Relaxed structures from a DFT study of Pd on Mg's site in MgZn7Se8 (F-43m)

They can include metastable forms and reference structures, such as a clean host or a free molecule. Learned potentials proposed many of the starting structures, and made any amorphous part.

A periodic cell (Mg7PdSe64Zn56, charge +2), relaxed in r2SCAN:
128
Lattice="-11.4043 0 11.4043 0 11.4043 11.4043 -11.4043 11.4043 0" pbc="T T T"
Zn -8.608 8.573 0.053
Zn -5.673 2.851 2.841
Zn -0.076 2.855 2.85
Zn -8.617 11.355 2.833
Zn -8.515 5.676 2.865
Zn -5.703 8.557 2.856
Zn -14.226 11.411 2.865
Zn -11.342 8.443 2.968
Se -4.259 4.274 4.269
Se -7.116 7.127 4.277
Se -9.97 9.954 4.318
Se -12.826 12.818 4.3
Mg -5.712 0.01 5.711
Zn -8.518 2.874 5.673
Zn -2.865 2.864 5.721
Mg -11.373 5.703 5.701
Zn -5.685 5.712 5.696
Mg -0.015 5.702 5.702
Zn -8.514 8.541 5.734
Zn -14.264 8.555 5.734
Zn -11.396 11.393 5.736
Zn -8.573 14.242 5.705
Se -7.112 4.285 7.119
Se -4.259 7.134 7.128
Se -12.84 9.975 7.141
Se -9.975 12.824 7.142
Se -9.938 7.168 7.165
Se -7.135 9.953 7.176
Se -15.653 12.859 7.167
Se -12.857 15.645 7.169
Zn -11.354 2.965 8.448
Zn -5.701 2.866 8.545
Zn -8.516 5.736 8.534
Zn -2.862 5.695 8.549
Zn -8.61 0.063 8.567
Zn -14.264 5.726 8.559
Zn -17.138 8.576 8.576
Zn -11.399 8.56 8.557
Zn -5.67 8.567 8.558
Zn -0.06 8.561 8.553
Zn -14.259 11.412 8.564
Zn -8.546 11.397 8.563
Zn -11.41 14.249 8.563
Zn -5.709 14.251 8.558
Zn -8.574 17.108 8.574
Se -7.136 7.179 9.948
Se -9.944 9.946 9.944
Se -9.975 4.316 9.952
Se -12.84 7.141 9.974
Se -15.694 9.982 9.981
Se -4.219 9.995 9.996
Se -18.548 12.829 9.979
Se -7.119 12.824 9.982
Se -12.866 12.86 9.95
Se -15.65 15.646 9.95
Se -9.976 15.668 9.986
Se -12.819 18.518 9.992
Zn -8.62 2.832 11.34
Zn -14.232 2.868 11.416
Mg -17.114 5.713 11.403
Zn -11.401 5.741 11.39
Mg -5.715 5.69 11.401
Zn -14.259 8.567 11.408
Zn -8.549 8.565 11.393
Zn -17.107 11.409 11.406
Mg -11.403 11.404 11.404
Zn -5.697 11.405 11.404
Pd -0.216 11.388 11.398
Zn -14.258 14.25 11.4
Zn -8.547 14.246 11.413
Zn -11.396 17.08 11.419
Zn -14.218 19.957 11.405
Se -12.827 4.298 12.818
Se -9.976 7.142 12.823
Se -18.554 9.985 12.827
Se -7.121 9.981 12.824
Se -21.504 12.765 12.767
Se -15.692 12.832 12.829
Se -4.224 12.809 12.814
Se -18.633 15.604 12.842
Se -12.84 15.671 12.834
Se -15.655 7.17 12.855
Se -12.868 9.951 12.86
Se -9.946 12.864 12.861
Se -7.139 15.632 12.855
Se -9.97 18.496 12.853
Se -15.634 18.576 12.87
Se -12.722 21.276 12.955
Zn -8.579 5.706 14.239
Zn -11.41 8.568 14.245
Zn -14.258 11.406 14.247
Zn -8.548 11.418 14.242
Zn -17.14 14.238 14.236
Zn -11.399 14.255 14.25
Zn -14.269 5.729 14.261
Zn -5.719 8.557 14.251
Zn -14.265 17.081 14.256
Se -12.855 7.17 15.643
Se -15.653 9.956 15.642
Se -18.629 12.846 15.605
Se -7.14 12.862 15.63
Se -21.366 15.615 15.617
Se -9.937 15.643 15.638
Se -15.635 21.339 15.638
Se -9.976 9.988 15.666
Se -12.839 12.838 15.669
Se -15.723 15.667 15.673
Se -18.558 18.532 15.681
Se -12.898 18.528 15.686
Zn -14.267 8.556 17.09
Zn -8.578 8.574 17.104
Mg -17.117 11.415 17.094
Zn -11.399 11.424 17.072
Zn -14.263 14.257 17.09
Zn -17.13 17.11 17.112
Se -12.82 9.994 18.516
Se -9.976 12.858 18.497
Se -18.553 15.677 18.539
Se -12.894 15.689 18.528
Se -15.721 18.544 18.55
Se -15.634 12.867 18.575
Se -21.362 18.591 18.592
Se -18.621 21.37 18.6
Zn -14.226 11.405 19.949
Se -12.739 12.943 21.284
Se -15.633 15.636 21.346
Se -18.618 18.6 21.369
Se -21.463 21.432 21.434

A periodic cell (Mg7PdSe64Zn56, charge -2), relaxed in r2SCAN:
128
Lattice="-11.4043 0 11.4043 0 11.4043 11.4043 -11.4043 11.4043 0" pbc="T T T"
Pd -10.996 11.014 0.044
Zn -9.246 9.254 0.443
Zn -8.563 5.745 2.828
Zn -5.741 8.563 2.832
Se -4.285 4.279 4.265
Se -7.144 7.143 4.29
Se -9.996 9.992 4.284
Se -12.837 12.832 4.265
Zn -2.85 2.844 5.683
Zn -5.708 5.708 5.696
Zn -8.583 8.585 5.704
Zn -11.416 11.414 5.693
Mg -5.671 11.416 5.743
Se -7.135 4.284 7.124
Se -4.285 7.134 7.124
Se -12.846 9.987 7.14
Se -9.992 12.843 7.141
Se -9.956 7.164 7.171
Se -7.165 9.954 7.173
Se -15.655 12.873 7.157
Se -12.878 15.649 7.156
Zn -5.719 2.85 8.562
Zn -8.573 5.695 8.567
Zn -2.85 5.718 8.56
Zn -11.425 8.556 8.558
Zn -5.695 8.572 8.568
Zn -14.281 11.408 8.567
Zn -8.556 11.425 8.558
Zn -11.41 14.28 8.569
Se -7.162 7.16 9.948
Se -9.952 9.95 9.949
Se -15.654 15.653 9.943
Se -9.983 4.267 9.985
Se -12.843 7.132 9.988
Se -15.703 9.98 9.98
Se -4.268 9.98 9.987
Se -18.554 12.843 9.968
Se -7.133 12.84 9.989
Se -12.874 12.87 9.958
Se -9.983 15.701 9.983
Se -12.849 18.549 9.972
Zn -11.411 5.688 11.403
Zn -14.286 8.563 11.408
Zn -8.556 8.554 11.409
Zn -17.149 11.412 11.399
Mg -11.412 11.408 11.41
Zn -5.69 11.408 11.406
Zn -14.268 14.27 11.42
Zn -8.563 14.283 11.408
Mg -17.109 17.106 11.416
Zn -11.41 17.151 11.402
Zn -20.007 14.219 11.459
Zn -14.221 20.004 11.462
Se -12.834 4.265 12.821
Se -9.98 7.127 12.833
Se -7.131 9.975 12.835
Se -15.698 12.84 12.834
Se -4.268 12.832 12.82
Se -12.841 15.697 12.835
Se -7.161 15.677 12.85
Se -15.68 7.157 12.851
Se -18.551 10.043 12.886
Se -12.875 9.953 12.867
Se -21.364 12.829 12.86
Se -9.957 12.87 12.867
Se -18.56 15.649 12.871
Se -15.654 18.556 12.872
Se -10.045 18.558 12.886
Se -12.827 21.367 12.851
Zn -14.267 5.696 14.216
Zn -22.774 14.219 14.205
Zn -5.7 14.264 14.214
Zn -14.217 22.773 14.201
Zn -11.41 8.555 14.257
Zn -14.27 11.421 14.262
Zn -8.558 11.408 14.258
Zn -19.965 11.513 14.295
Zn -17.117 14.274 14.28
Zn -11.421 14.27 14.261
Zn -19.949 17.101 14.264
Zn -14.273 17.117 14.28
Zn -17.102 19.947 14.266
Zn -11.517 19.97 14.292
Se -12.88 7.154 15.631
Se -15.671 9.951 15.634
Se -7.157 12.877 15.631
Se -21.342 15.635 15.634
Se -9.95 15.671 15.631
Se -15.635 21.341 15.633
Se -9.981 9.976 15.678
Se -12.842 12.84 15.686
Se -18.534 12.9 15.723
Se -15.676 15.675 15.707
Se -18.527 18.523 15.685
Se -12.902 18.536 15.722
Mg -11.41 5.675 17.071
Zn -14.269 8.565 17.086
Zn -11.408 11.405 17.118
Mg -5.678 11.406 17.07
Zn -19.957 14.293 17.136
Zn -14.258 14.258 17.148
Zn -8.563 14.272 17.084
Zn -17.108 17.106 17.134
Mg -11.414 17.077 17.142
Zn -19.955 19.95 17.121
Zn -14.295 19.956 17.136
Se -12.871 9.984 18.497
Se -9.987 12.871 18.492
Se -21.344 18.503 18.508
Se -18.507 21.34 18.507
Se -15.617 12.853 18.615
Se -12.853 15.619 18.612
Se -18.53 15.692 18.565
Se -15.697 18.528 18.564
Zn -11.441 8.517 19.871
Zn -8.523 11.438 19.867
Zn -11.455 14.163 20.049
Zn -17.089 14.27 19.965
Zn -14.27 17.091 19.964
Zn -19.895 17.188 20.017
Zn -17.191 19.894 20.016
Zn -14.161 11.454 20.057
Se -21.266 21.261 21.018
Se -15.618 15.619 21.372
Se -18.649 18.648 21.435
Se -12.695 12.699 21.498
Zn -14.159 14.16 22.736
Mg -17.144 17.142 22.716

A periodic cell (Mg7PdSe64Zn56, charge -1, atomic moments summing to 0.8 μB), relaxed in r2SCAN:
128
Lattice="-11.4043 0 11.4043 0 11.4043 11.4043 -11.4043 11.4043 0" pbc="T T T"
Mg -5.711 5.71 0.012
Zn -8.569 8.569 0.011
Pd -11.435 11.437 0.086
Zn -8.554 5.695 2.859
Se -9.981 9.978 4.243
Se -12.815 12.816 4.229
Se -4.266 4.274 4.272
Se -7.121 7.129 4.275
Zn -8.558 2.838 5.73
Mg -11.402 5.7 5.705
Zn -5.694 5.705 5.701
Zn -8.563 8.571 5.68
Zn -11.404 11.402 5.668
Mg -5.701 11.4 5.701
Zn -14.229 14.24 5.667
Se -7.122 4.279 7.133
Se -4.271 7.131 7.134
Se -12.829 9.978 7.117
Se -9.984 12.824 7.118
Se -15.631 12.862 7.144
Se -12.857 15.635 7.148
Se -9.943 7.17 7.154
Se -7.169 9.946 7.158
Zn -11.407 8.557 8.546
Zn -14.248 11.407 8.546
Zn -8.558 11.41 8.549
Zn -17.092 14.25 8.543
Zn -11.401 14.253 8.55
Zn -14.239 17.105 8.544
Zn -8.563 5.708 8.555
Zn -5.705 8.566 8.557
Zn -20.004 11.391 8.633
Zn -11.393 20.006 8.633
Se -7.167 7.165 9.946
Se -9.948 9.946 9.946
Se -12.859 12.86 9.948
Se -15.635 15.642 9.939
Se -9.978 4.279 9.976
Se -12.83 7.13 9.974
Se -15.673 9.979 9.974
Se -4.285 9.976 9.981
Se -18.515 12.839 9.979
Se -7.136 12.829 9.98
Se -9.982 15.676 9.98
Se -12.842 18.52 9.987
Zn -11.404 5.699 11.404
Mg -5.702 5.697 11.389
Zn -14.251 8.556 11.403
Zn -8.557 8.556 11.411
Zn -17.103 11.408 11.407
Mg -11.403 11.402 11.407
Zn -5.701 11.404 11.409
Zn -19.935 14.281 11.413
Zn -14.252 14.256 11.41
Zn -8.558 14.256 11.407
Zn -11.411 17.111 11.413
Zn -14.291 19.934 11.423
Se -12.825 4.263 12.818
Se -9.982 7.13 12.838
Se -18.513 9.973 12.837
Se -7.138 9.979 12.841
Se -15.676 12.832 12.841
Se -4.266 12.823 12.824
Se -21.275 12.877 12.826
Se -12.836 15.677 12.845
Se -9.974 18.515 12.843
Se -12.867 21.273 12.817
Se -15.631 7.156 12.866
Se -12.861 9.948 12.869
Se -9.952 12.863 12.869
Se -7.158 15.635 12.872
Se -18.543 15.676 12.878
Se -15.685 18.541 12.884
Zn -19.959 11.434 14.222
Zn -22.759 14.22 14.189
Zn -11.436 19.955 14.233
Zn -14.213 22.759 14.192
Zn -14.229 5.694 14.252
Zn -17.088 8.558 14.256
Zn -11.403 8.558 14.265
Zn -14.251 11.411 14.268
Zn -8.56 11.409 14.267
Zn -5.69 14.239 14.257
Zn -17.112 14.261 14.268
Zn -11.411 14.256 14.268
Zn -19.959 17.109 14.267
Zn -14.269 17.111 14.271
Zn -17.118 19.958 14.272
Se -21.359 15.648 15.645
Se -15.648 21.354 15.643
Se -12.854 7.16 15.658
Se -15.63 9.94 15.66
Se -9.986 9.985 15.696
Se -12.832 12.831 15.701
Se -18.554 12.862 15.66
Se -7.162 12.86 15.659
Se -9.94 15.634 15.661
Se -15.69 15.681 15.694
Se -18.552 18.543 15.703
Se -12.873 18.551 15.664
Zn -14.23 8.563 17.133
Zn -8.569 8.565 17.134
Zn -11.407 11.411 17.144
Zn -19.962 14.256 17.091
Zn -14.269 14.265 17.125
Mg -22.795 17.112 17.117
Zn -17.12 17.109 17.113
Zn -14.266 19.954 17.1
Mg -17.111 22.799 17.118
Se -18.552 15.682 18.533
Se -15.694 18.538 18.535
Se -12.83 9.986 18.569
Se -9.983 12.831 18.569
Se -15.669 12.866 18.56
Se -12.871 15.664 18.561
Se -21.369 18.586 18.596
Se -18.588 21.364 18.596
Zn -14.251 11.448 19.992
Zn -11.452 14.247 19.993
Zn -17.114 14.262 19.951
Zn -19.964 17.117 19.958
Zn -14.266 17.109 19.954
Zn -17.118 19.961 19.962
Se -12.878 12.871 21.347
Se -15.674 15.667 21.344
Se -18.573 18.569 21.358
Se -21.398 21.39 21.467
Zn -14.252 14.249 22.763

A periodic cell (Mg7PdSe64Zn56, charge +1, atomic moments summing to 2.3 μB), relaxed in r2SCAN:
128
Lattice="-11.4043 0 11.4043 0 11.4043 11.4043 -11.4043 11.4043 0" pbc="T T T"
Zn -2.857 2.857 0.034
Zn -8.549 8.55 0.029
Zn -2.856 0.039 2.855
Zn -5.715 2.859 2.86
Zn -0.034 2.858 2.857
Zn -8.55 5.695 2.859
Zn -2.863 5.713 2.862
Zn -5.698 8.546 2.86
Zn -11.374 8.556 2.851
Zn -8.552 11.38 2.854
Se -4.279 4.272 4.278
Se -7.132 7.125 4.278
Se -9.98 9.98 4.28
Se -12.829 12.829 4.284
Mg -5.701 0.003 5.7
Zn -8.552 2.856 5.696
Zn -2.862 2.86 5.714
Zn -5.708 5.699 5.705
Mg -0.003 5.697 5.703
Zn -8.549 8.547 5.712
Zn -2.862 8.545 5.694
Zn -14.249 8.558 5.704
Zn -11.405 11.404 5.718
Mg -5.704 11.404 5.704
Zn -8.557 14.251 5.707
Se -7.135 4.27 7.133
Se -4.279 7.124 7.13
Se -12.833 9.975 7.132
Se -9.979 12.829 7.132
Se -9.953 7.159 7.161
Se -7.163 9.948 7.162
Se -15.65 12.857 7.163
Se -12.861 15.645 7.164
Zn -8.548 0.032 8.546
Zn -11.376 2.856 8.55
Zn -5.698 2.856 8.549
Zn -8.551 5.71 8.549
Zn -2.861 5.694 8.547
Zn -5.714 8.546 8.546
Zn -0.03 8.548 8.546
Zn -14.253 5.708 8.555
Zn -17.102 8.557 8.557
Zn -11.403 8.556 8.557
Zn -14.254 11.407 8.558
Zn -8.558 11.4 8.557
Zn -2.856 11.379 8.55
Zn -11.41 14.251 8.558
Zn -5.708 14.251 8.556
Zn -8.558 17.102 8.558
Se -9.948 9.944 9.946
Se -12.863 12.859 9.949
Se -15.648 15.645 9.95
Se -9.983 4.28 9.981
Se -12.833 7.129 9.979
Se -7.162 7.159 9.951
Se -15.68 9.975 9.979
Se -4.282 9.98 9.978
Se -18.53 12.825 9.982
Se -7.133 12.829 9.978
Se -9.979 15.676 9.978
Se -12.828 18.527 9.979
Zn -8.551 2.858 11.373
Zn -11.409 5.716 11.406
Mg -5.701 5.701 11.402
Zn -14.255 8.556 11.409
Zn -8.559 8.555 11.401
Zn -2.854 8.555 11.369
Zn -17.096 11.402 11.407
Mg -11.405 11.4 11.405
Zn -5.719 11.404 11.403
Zn -14.254 14.251 11.401
Zn -8.559 14.252 11.409
Zn -11.406 17.093 11.404
Mg -5.703 17.101 11.407
Pd -11.404 22.795 11.406
Se -12.833 4.28 12.832
Se -9.98 7.129 12.831
Se -18.532 9.977 12.831
Se -7.133 9.976 12.831
Se -21.383 12.84 12.831
Se -15.68 12.828 12.832
Se -4.285 12.828 12.828
Se -12.833 15.676 12.831
Se -9.981 18.528 12.827
Se -12.849 21.374 12.844
Se -15.652 7.159 12.86
Se -12.865 9.944 12.863
Se -9.949 12.859 12.862
Se -18.578 15.635 12.863
Se -7.165 15.645 12.861
Se -15.634 18.579 12.858
Zn -5.705 8.56 14.247
Zn -14.249 17.107 14.249
Zn -8.557 5.709 14.251
Zn -11.411 8.556 14.253
Zn -14.255 11.4 14.252
Zn -8.559 11.407 14.252
Zn -17.103 14.253 14.253
Zn -11.404 14.251 14.252
Se -15.65 9.947 15.648
Se -18.578 12.862 15.635
Se -7.164 12.856 15.649
Se -21.349 15.634 15.633
Se -9.952 15.645 15.647
Se -12.859 18.579 15.634
Se -15.634 21.35 15.634
Se -12.86 7.159 15.65
Se -9.98 9.975 15.678
Se -12.834 12.828 15.678
Se -15.679 15.682 15.678
Se -18.531 18.534 15.677
Zn -8.558 8.558 17.099
Zn -11.41 11.401 17.093
Zn -14.254 14.254 17.101
Zn -17.106 17.109 17.105
Mg -11.404 17.105 17.105
Se -12.833 9.976 18.53
Se -9.984 12.824 18.528
Se -18.532 15.68 18.532
Se -15.679 18.533 18.531
Se -15.634 12.863 18.578
Se -12.864 15.634 18.578
Se -21.35 18.575 18.574
Se -18.576 21.347 18.574
Se -15.633 15.633 21.349
Se -12.831 12.836 21.385
Se -18.576 18.575 21.351
Se -21.368 21.372 21.365

A periodic cell (Mg3PdSe32Zn28, charge -2), relaxed in r2SCAN with forces of up to 0.19 eV/Å left:
64
Lattice="0 11.4043 0 -11.4043 0 0 0 0 11.4043" pbc="T T T"
Zn -11.386 5.686 0.015
Mg -5.692 5.693 0.006
Zn -2.81 8.575 0.049
Zn -5.689 11.382 0.011
Zn -8.576 2.808 0.054
Pd -0.009 11.371 0.051
Se -4.257 1.414 1.425
Se -1.413 4.256 1.426
Se -9.959 7.123 1.432
Se -7.121 9.963 1.434
Se -9.942 1.444 1.452
Se -7.131 4.239 1.469
Se -4.235 7.133 1.466
Se -1.45 9.936 1.46
Zn -8.578 0.038 2.822
Zn -11.343 2.811 2.823
Zn -5.684 2.824 2.848
Zn -8.547 5.678 2.847
Zn -2.829 5.676 2.847
Zn -5.689 8.535 2.847
Zn -0.04 8.572 2.822
Zn -2.817 11.339 2.825
Se -1.407 1.411 4.269
Se -7.141 1.456 4.262
Se -9.929 4.243 4.268
Se -4.261 4.261 4.278
Se -7.111 7.106 4.277
Se -1.455 7.14 4.256
Se -4.243 9.922 4.263
Se -9.957 9.962 4.272
Zn -8.557 2.824 5.723
Zn -2.828 2.824 5.698
Mg -11.398 5.695 5.709
Zn -5.688 5.677 5.714
Zn -8.542 8.534 5.705
Zn -2.829 8.543 5.721
Zn -11.389 11.38 5.707
Mg -5.692 11.39 5.709
Se -9.975 1.412 7.143
Se -7.118 4.262 7.139
Se -4.262 7.111 7.136
Se -1.416 9.972 7.14
Se -4.245 1.46 7.156
Se -1.461 4.244 7.151
Se -9.926 7.136 7.16
Se -7.135 9.919 7.156
Zn -2.81 0.049 8.592
Zn -5.705 2.823 8.579
Zn -0.053 2.807 8.589
Zn -8.557 5.676 8.576
Zn -2.828 5.692 8.575
Zn -5.682 8.542 8.573
Zn -11.343 8.58 8.59
Zn -8.58 11.336 8.586
Se -4.245 4.241 9.943
Se -7.144 7.139 9.944
Se -7.129 1.406 9.988
Se -1.429 1.431 9.969
Se -9.972 4.251 9.984
Se -1.405 7.126 9.985
Se -9.956 9.958 9.963
Se -4.254 9.973 9.977
Zn -2.81 2.803 11.357
Zn -8.584 8.581 11.356

A periodic cell (Mg3PdSe32Zn28, charge -2), relaxed in r2SCAN with forces of up to 0.19 eV/Å left:
64
Lattice="0 11.4043 0 -11.4043 0 0 0 0 11.4043" pbc="T T T"
Zn -8.579 2.793 0.032
Zn -2.823 8.546 0.03
Zn -2.476 2.458 0.133
Pd -0.484 0.451 0.157
Se -9.968 1.448 1.438
Se -4.278 1.365 1.429
Se -7.142 4.239 1.431
Se -1.39 4.259 1.44
Se -9.976 7.103 1.4
Se -4.267 7.118 1.429
Se -7.134 9.947 1.394
Se -1.467 9.935 1.429
Zn -8.588 0.019 2.78
Zn -11.341 2.819 2.842
Zn -5.695 2.825 2.81
Zn -8.552 5.677 2.819
Zn -2.861 5.668 2.813
Zn -5.711 8.521 2.818
Zn -0.038 8.568 2.78
Zn -2.823 11.324 2.824
Se -7.158 1.443 4.199
Se -4.285 4.255 4.247
Se -1.465 7.135 4.192
Se -4.269 9.9 4.243
Se -9.972 9.954 4.236
Se -1.421 1.406 4.258
Se -9.915 4.249 4.264
Se -7.133 7.107 4.264
Zn -8.52 2.821 5.688
Zn -2.85 2.819 5.672
Mg -11.4 5.73 5.671
Zn -5.711 5.671 5.688
Zn -8.574 8.534 5.685
Zn -2.859 8.495 5.67
Mg -5.755 11.361 5.667
Zn -0.005 11.37 5.672
Se -9.943 1.391 7.071
Se -4.304 1.442 7.079
Se -7.109 4.253 7.132
Se -1.473 4.273 7.079
Se -4.285 7.086 7.122
Se -1.419 9.905 7.07
Se -9.956 7.163 7.171
Se -7.193 9.92 7.164
Zn -11.376 2.866 8.441
Zn -2.895 11.342 8.438
Zn -8.565 5.675 8.539
Zn -5.722 8.52 8.539
Zn -5.659 2.837 8.592
Zn -2.884 5.622 8.582
Zn -11.365 8.591 8.634
Zn -8.644 11.319 8.623
Se -1.501 1.472 9.606
Se -9.975 4.238 9.946
Se -7.183 7.144 9.933
Se -4.271 9.944 9.941
Se -7.137 1.399 9.96
Se -4.166 4.133 10.007
Se -1.439 7.094 9.963
Se -10.094 10.055 10.061
Mg -5.675 5.649 11.33
Zn -8.643 8.603 11.318
Zn -0.002 5.669 11.377
Zn -5.704 11.371 11.374

A periodic cell (Mg7PdSe64Zn56, charge -2), relaxed in r2SCAN with forces of up to 0.12 eV/Å left:
128
Lattice="-11.4043 0 11.4043 0 11.4043 11.4043 -11.4043 11.4043 0" pbc="T T T"
Pd -0.544 0.569 0.149
Zn -2.379 2.381 0.248
Zn -5.685 2.863 2.827
Se -4.269 4.275 4.275
Se -7.125 7.131 4.265
Se -9.98 9.978 4.264
Se -12.827 12.826 4.278
Mg -11.387 5.731 5.663
Zn -5.698 5.707 5.694
Zn -14.254 8.532 5.728
Zn -8.56 8.565 5.686
Mg -17.13 11.405 5.73
Zn -11.398 11.411 5.689
Mg -5.73 11.387 5.664
Zn -14.24 14.245 5.696
Mg -11.404 17.127 5.729
Se -7.125 4.279 7.119
Se -4.272 7.13 7.12
Se -12.82 9.977 7.14
Se -9.97 12.827 7.139
Se -9.937 7.162 7.157
Se -7.161 9.936 7.159
Se -15.649 12.868 7.167
Se -12.868 15.65 7.17
Zn -5.717 2.848 8.563
Zn -8.56 5.694 8.559
Zn -2.84 5.727 8.567
Zn -11.403 8.544 8.559
Zn -5.691 8.559 8.559
Zn -14.259 11.402 8.559
Zn -8.535 11.413 8.559
Zn -11.395 14.264 8.559
Se -7.159 7.157 9.937
Se -9.933 9.938 9.95
Se -15.647 15.652 9.943
Se -9.972 4.261 9.97
Se -12.826 7.112 9.978
Se -15.686 9.983 9.991
Se -4.262 9.97 9.972
Se -18.551 12.838 9.983
Se -7.106 12.83 9.981
Se -12.863 12.865 9.953
Se -9.979 15.689 9.989
Se -12.83 18.559 9.984
Zn -11.401 5.682 11.401
Mg -5.704 5.704 11.405
Zn -14.252 8.544 11.398
Zn -8.54 8.545 11.416
Zn -17.136 11.417 11.414
Mg -11.399 11.398 11.404
Zn -5.672 11.406 11.403
Zn -14.26 14.265 11.414
Zn -8.541 14.257 11.397
Zn -11.41 17.142 11.412
Zn -19.999 14.219 11.456
Zn -14.212 20.005 11.455
Se -15.657 7.149 12.846
Se -9.968 7.116 12.832
Se -18.558 9.979 12.822
Se -7.113 9.968 12.833
Se -21.387 12.85 12.846
Se -15.689 12.838 12.839
Se -12.835 15.692 12.838
Se -7.149 15.66 12.848
Se -9.979 18.562 12.825
Se -12.847 21.399 12.843
Se -12.783 4.282 12.877
Se -12.862 9.942 12.864
Se -4.278 12.782 12.886
Se -9.941 12.863 12.862
Se -18.57 15.661 12.861
Se -15.658 18.57 12.859
Zn -14.257 5.693 14.23
Zn -17.119 8.559 14.214
Zn -20.008 11.448 14.209
Zn -22.741 14.231 14.25
Zn -8.553 17.129 14.218
Zn -11.451 20.012 14.207
Zn -11.393 8.546 14.254
Zn -14.259 11.411 14.257
Zn -8.542 11.399 14.252
Zn -17.129 14.275 14.271
Zn -11.404 14.264 14.254
Zn -19.955 17.095 14.282
Zn -14.274 17.13 14.27
Zn -17.092 19.951 14.28
Zn -14.232 22.737 14.262
Se -12.86 7.145 15.631
Se -15.652 9.93 15.629
Se -18.582 12.861 15.639
Se -7.142 12.864 15.629
Se -9.927 15.656 15.629
Se -12.863 18.584 15.64
Se -9.971 9.974 15.676
Se -12.829 12.833 15.678
Se -21.338 15.661 15.7
Se -15.692 15.692 15.687
Se -18.538 18.537 15.705
Se -15.664 21.334 15.704
Zn -14.239 8.546 17.08
Zn -11.402 11.409 17.112
Zn -19.927 14.265 17.126
Zn -14.262 14.264 17.117
Zn -8.535 14.25 17.079
Zn -17.112 17.117 17.138
Zn -19.961 19.963 17.141
Se -12.816 9.936 18.497
Se -9.931 12.823 18.496
Se -15.71 12.866 18.502
Se -12.864 15.71 18.503
Se -18.515 15.677 18.576
Se -15.675 18.518 18.576
Se -21.37 18.597 18.605
Se -18.596 21.37 18.608
Zn -14.299 11.363 19.858
Zn -11.363 14.297 19.859
Zn -17.016 14.304 20.017
Zn -14.295 17.027 20.013
Zn -19.951 17.135 19.96
Zn -17.127 19.956 19.965
Zn -22.744 20.067 20.058
Zn -20.055 22.76 20.056
Se -12.929 12.924 20.988
Se -18.581 18.583 21.381
Se -15.531 15.54 21.475
Se -21.512 21.523 21.511
Mg -17.069 17.068 22.744
Zn -20.049 20.053 22.727

A periodic cell (Mg3PdSe32Zn28, charge +2), relaxed in HSE06:
64
Lattice="0 11.4043 0 -11.4043 0 0 0 0 11.4043" pbc="T T T"
Zn -2.823 2.841 0.007
Mg -5.721 5.691 0.003
Zn -8.604 8.571 0.071
Se -10.109 1.326 1.317
Se -4.228 1.395 1.394
Se -7.196 4.175 1.425
Se -1.429 4.284 1.405
Se -9.976 7.092 1.436
Se -7.125 9.979 1.412
Se -4.238 7.164 1.452
Se -1.3 9.856 1.538
Zn -5.693 2.813 2.813
Zn -0.093 2.842 2.843
Zn -8.531 5.669 2.838
Zn -8.599 11.319 2.825
Zn -2.881 5.682 2.854
Zn -5.712 8.534 2.854
Zn -2.834 11.394 2.856
Zn -11.345 8.419 2.974
Se -7.191 1.42 4.174
Se -9.95 4.195 4.19
Se -4.24 9.938 4.226
Se -1.433 1.408 4.279
Se -4.306 4.253 4.256
Se -7.138 7.116 4.274
Se -1.489 7.107 4.284
Se -9.975 9.954 4.301
Zn -8.523 2.843 5.66
Zn -2.874 2.848 5.685
Mg -11.372 5.696 5.696
Zn -5.708 5.694 5.696
Zn -2.884 8.534 5.707
Zn -8.528 8.552 5.723
Zn -11.399 11.4 5.693
Mg -5.72 11.386 5.699
Se -9.961 1.439 7.076
Se -7.136 4.276 7.115
Se -1.484 4.278 7.114
Se -4.307 7.135 7.139
Se -1.431 9.984 7.104
Se -4.231 1.451 7.174
Se -9.948 7.201 7.199
Se -7.196 9.967 7.218
Zn -11.297 2.989 8.401
Zn -5.716 2.849 8.542
Zn -2.876 5.706 8.543
Zn -0.095 8.548 8.547
Zn -2.824 11.382 8.546
Zn -8.6 0.059 8.566
Zn -8.522 5.731 8.551
Zn -5.693 8.578 8.579
Se -1.257 1.55 9.836
Se -4.23 4.216 9.94
Se -7.13 1.416 9.975
Se -9.961 4.313 9.954
Se -1.432 7.112 9.983
Se -7.193 7.219 9.973
Se -4.227 9.997 9.997
Se -10.116 10.08 10.065
Zn -8.599 2.823 11.335
Pd -0.277 0.007 11.389
Zn -11.399 5.697 11.394
Zn -2.831 8.536 11.402
Zn -5.696 11.401 11.395

A periodic cell (Mg3PdSe32Zn28, charge +1, net moment 3 μB), relaxed in HSE06:
64
Lattice="0 11.4043 0 -11.4043 0 0 0 0 11.4043" pbc="T T T"
Zn -2.862 2.855 0.038
Mg -5.693 5.709 0.003
Zn -8.545 8.539 0.038
Se -9.969 1.432 1.441
Se -4.283 1.424 1.423
Se -7.164 4.237 1.449
Se -1.424 4.28 1.423
Se -9.976 7.118 1.423
Se -4.221 7.18 1.447
Se -7.121 9.977 1.423
Se -1.404 9.996 1.403
Zn -2.846 0.035 2.846
Zn -11.366 8.555 2.845
Zn -5.705 2.855 2.854
Zn -0.038 2.857 2.863
Zn -8.546 5.696 2.854
Zn -2.853 5.707 2.852
Zn -5.694 8.547 2.853
Zn -8.544 11.363 2.863
Se -7.168 1.455 4.234
Se -9.946 4.233 4.234
Se -1.448 7.179 4.221
Se -4.222 9.953 4.221
Se -1.424 1.425 4.282
Se -4.273 4.278 4.271
Se -7.123 7.128 4.272
Se -9.975 9.977 4.282
Zn -8.551 2.85 5.706
Zn -2.856 2.856 5.704
Zn -5.701 5.699 5.7
Mg -0.003 5.709 5.693
Zn -8.545 8.545 5.704
Zn -2.855 8.546 5.693
Mg -5.693 11.397 5.693
Zn 0.001 11.401 5.703
Se -9.978 1.422 7.123
Se -7.125 4.276 7.125
Se -4.273 7.128 7.122
Se -1.424 9.976 7.119
Se -4.234 1.455 7.168
Se -1.45 4.236 7.163
Se -9.946 7.167 7.168
Se -7.165 9.951 7.164
Zn -8.548 0.023 8.546
Zn -11.378 2.853 8.545
Zn -2.856 5.694 8.545
Zn -5.706 8.545 8.544
Zn -0.039 8.538 8.543
Zn -2.863 11.362 8.542
Zn -5.707 2.849 8.552
Zn -8.552 5.694 8.552
Se -4.235 4.232 9.947
Se -7.17 7.167 9.946
Se -7.126 1.422 9.978
Se -1.44 1.43 9.969
Se -9.979 4.275 9.977
Se -1.424 7.118 9.974
Se -9.971 9.961 9.969
Se -4.283 9.977 9.974
Pd -11.381 0.02 11.383
Zn -8.547 2.854 11.377
Zn 0 5.697 11.402
Zn -2.846 8.555 11.363
Zn -5.704 11.4 11.402
